Computed values

Within r²SCAN+rVV10 on rev-vdW-DF2 geometries, an ordered monolayer of the amine C12H27N (R-NH2 → RNH2*, R = dodecyl) on clean aluminum (111) surface (areal density 3.63 nm⁻², 1-molecule supercell) (remark: not checked against measurements) is found to have a work function of the bare surface of 4.17 eV. An ordered monolayer of the thiol C7H8S (R-SH → RS* + ½ H2, R = benzyl) on bare Ir(111) (4.49 molecules per nm², 2 per cell) was studied in BEEF-vdW on rev-vdW-DF2 geometries (remark: not checked against measurements), where its work function of the bare surface equals 5.72 eV.